Computed values

formula; symmetry; system; theory; remark; result
As2In4NSb; I-4; -; BEEF-vdW; without LO-TO splitting; highest optical phonon frequency at Γ 417 1/cm
WTiSi3C5; P3m1; -2.4% uniaxial strain along [11-20]; r²SCAN; without LO-TO splitting; highest optical phonon frequency at Γ 838 1/cm
Al3Ge3Nb2Ni4; I4/mmm; -; r²SCAN; without LO-TO splitting; highest optical phonon frequency at Γ 333 1/cm
BaCu2Al3; P6/mmm; -; PET-OMAD-S (machine-learned potential); -; volume per atom 18.7 Å^3/atom
Ag2AsBiSc4Se4; C222; -; PET-OMat-S (machine-learned potential); -; E_f -0.83 eV per atom
Co2Fe; C2/c; -; MEAM (force field); -; softest optical mode frequency at q = 0 (negative if unstable) 113.7 1/cm
Ti4IrAu; P4/mmm; -; MACE-MPA-0 (machine-learned potential); -; volume per atom 16.2 Å^3/atom
Fe2MgO3; Immm; -; HSE; -; total magnetic moment per atom 1.33 μ_B/atom